formula & space group & system & theory & result \\
\hline
Y3CrPt12 & No. 123 & - & DFT-r2SCAN & Fermi-level density of states 0.84 per eV per atom \\
Np3PuO8 & No. 221 & - & DFT-r2SCAN & volume 13 Å3/atom \\
CoGaTeO6 & No. 102 & - & DFT-HSE06 & theoretical minimum direct energy gap 3.29 eV; theoretical E_gap with SO coupling 3.29 eV \\
K6Co2O7 & No. 14 & - & DFT-r2SCAN & Curie–Weiss temperature -585 K \\
MnFe14Co & No. 65 & - & DFT-r2SCAN & stiffness coefficient c11 220 GPa; stiffness coefficient c12 144 GPa; stiffness coefficient c13 146 GPa; stiffness coefficient c22 292 GPa; stiffness coefficient c23 69.6 GPa; stiffness coefficient c33 299 GPa \\
C6H8N4O2 & No. 14 & - & r²SCAN+rVV10 & mean net atomic charge of C from Bader analysis 0.63 e; mean net atomic charge of H from Bader analysis 0.45 e; mean net atomic charge of O from Bader analysis -1.21 e; mean net atomic charge of N from Bader analysis -1.25 e \\
Ca4BiSbI2 & No. 10 & - & r²SCAN+rVV10 & volume 35 Å3/atom \\
GeVTe3 & No. 148 & - & r²SCAN+rVV10 & bulk modulus −V(∂P/∂V) 20.9 GPa \\
RaSrCu2O4 & No. 123 & - & DFT-r2SCAN & total DOS at the Fermi energy calculated with SOC 0.06 per eV per atom \\
Y12Cu6Bi & No. 204 & - & DFT-r2SCAN & occupation n_4d per Y atom 2.1; E_F-referenced center of mass of the occupied Y 4d partial DOS -1.58 eV; occupation n_3d per Cu atom 9.7; E_F-referenced center of mass of the occupied Cu 3d partial DOS -3.59 eV; occupation n_6s per Bi atom 1.7; E_F-referenced center of mass of the occupied Bi 6s partial DOS -11.54 eV \\
Cd2OS & No. 62 & - & DFT-r2SCAN & volume 19 Å3/atom \\
ZnFeO3 & P-1 & - & r²SCAN+U shifted to the HSE06 gap & long-wavelength refractive index 2.75; high-frequency dielectric constant ε_∞ 7.56; optical constant n at 589 nm 3.72; long-wavelength birefringence 0.757; optical birefringence at 589 nm 1.397; direct absorption onset at α = 1 μm⁻¹ 2.08 eV \\
C7H7NO5U & No. 2 & - & r²SCAN+rVV10 & mean net atomic charge of N from Bader analysis -1.35 e; mean net atomic charge of H from Bader analysis 0.16 e; mean net atomic charge of U from Bader analysis 3.09 e; mean net atomic charge of C from Bader analysis 0.40 e; mean net atomic charge of O from Bader analysis -1.12 e \\
HfB12 & Fm-3m & - & DFT-r2SCAN & total DOS at the Fermi energy calculated with SOC 0.10 per eV per atom; cohesive energy per atom with spin-orbit coupling (SOC) 6.37 eV atom⁻¹ \\
V5GaB2 & I4/mcm & - & DFT-r2SCAN & Fermi-level density of states 0.48 per eV per atom \\
GdCBr & No. 12 & 155Gd Mössbauer spectrum & r²SCAN+rVV10 & Gd isomer shift relative to the SmPd3 source 0.59 mm/s; Gd Mössbauer quadrupole coupling constant e²qQ -5.69 mm/s; main component V_zz of the EFG tensor at Gd -12.9 ×10²¹ V/m²; gadolinium electric field gradient (EFG) asymmetry parameter 0.15 \\
LiSrScS3 & No. 11 & - & DFT-r2SCAN & Li–S nearest-neighbor distance 2.32 angstrom; Sc–S nearest-neighbor distance 2.58 angstrom; Sr–S nearest-neighbor distance 3.01 angstrom \\
Sr3EuN2Cl2 & Cm & - & DFT-r2SCAN & opposite-spin valence band edge below the VBM 2.05 eV; absolute difference between majority- and minority-spin CBM energies 0.14 eV \\
Sc3Pd12Ga & P4/mmm & - & DFT-r2SCAN & average Bader volume of Sc 9.9 Å^3; average Bader volume of Pd 17.1 Å^3; average Bader volume of Ga 12.1 Å^3 \\
YSc3Ru2 & P4/mmm & - & DFT-r2SCAN & E_form -0.4 eV atom⁻¹ \\
LiAg2CeCl8 & No. 10 & - & DFT-HSE06 & theoretical band gap 0.3 eV \\
HfZr5Ga3 & P63/mcm & - & DFT-r2SCAN & total DOS at the Fermi energy calculated with SOC 0.90 per eV per atom \\
β-YbDS & - & - & DFT-r2SCAN & separation of the two highest valence bands in the VBM spin channel 0.00 eV \\
KRe2O4F7 & No. 13 & - & r²SCAN+SOC & valence-band spin splitting 0.00 meV; valence-band spin-splitting constant 0.00 eV Å; CB spin splitting 0.00 meV; CB spin-splitting coefficient α 0.00 eV Å \\
YScW4 & No. 216 & - & DFT-r2SCAN & mean net atomic charge of Y from Bader analysis 1.54 e; mean net atomic charge of Sc from Bader analysis 1.55 e; mean net atomic charge of W from Bader analysis -0.77 e \\
MgNbTeO6 & No. 163 & - & DFT-r2SCAN & Nb–O nearest-neighbor distance 2.01 angstrom; Te–O nearest-neighbor distance 2.02 angstrom; Mg–O nearest-neighbor distance 2.18 angstrom \\
Na3Ag5Cl8 & No. 166 & - & DFT-HSE06 & theoretical minimum direct energy gap 3.02 eV; theoretical E_gap with SO coupling 2.99 eV \\
SrLaCu3 & No. 63 & - & DFT-r2SCAN & reflectivity at 450 nm 47 %; reflectivity at 550 nm 56 %; reflectivity at 633 nm 68 %; reflectivity at 650 nm 69 % \\
Ca2Ag2In & No. 127 & - & DFT-r2SCAN & hyperbolic bandwidth 0.00 eV; average interband ε₂ between 800 and 2500 nm 31 \\
TlVO2F2 & No. 11 & - & DFT-r2SCAN & E_form -2.4 eV atom⁻¹ \\
Ca8MgPt2 & No. 12 & - & DFT-r2SCAN & Ca-3d N(E_F) per eV per Ca atom 0.62; Pt-5d N(E_F) per eV per Pt atom 0.094 \\
Sc5Mg2Ag2Zn & P4/mbm & - & DFT-r2SCAN & absorption cross section per particle volume (C_abs/V) for a small sphere immersed in water, 400 to 700 nm 24 μm²/μm³; absorption cross section per particle volume (C_abs/V) for a small sphere immersed in water, 700 to 1350 nm 5.9 μm²/μm³ \\